{"formula": "Po1 S1", "sg": "P1", "xc": "r²SCAN + SOC", "VB spin splitting [meV]": 110, "conduction-electron spin splitting [meV]": 110, "spin-splitting strength α in the conduction band [eV Å]": 1.1}
{"formula": "Gd2Te3", "sg": "Pnma", "xc": "r²SCAN+rVV10", "volume [Å³/atom]": 30.8}
{"formula": "Mg5 Sc1", "sg": "Cmmm", "xc": "DFT-r2SCAN", "hyperbolic bandwidth [eV]": 0.00, "mean imaginary dielectric constant ε₂ due to interband transitions at wavelengths of 800 to 2500 nm": 52}
{"formula": "Pt4 Sc3 Sn4", "sg": "Immm", "xc": "DFT-r2SCAN", "3d orbital population per Sc atom (occupied states)": 1.8, "scandium 3d band centre (filled states only, Fermi level at zero) [eV]": -1.96, "5d orbital population per Pt atom (occupied states)": 9.1, "platinum 5d band centre (filled states only, Fermi level at zero) [eV]": -3.70, "5s orbital population per Sn atom (occupied states)": 1.4, "tin 5s band centre (filled states only, Fermi level at zero) [eV]": -8.29}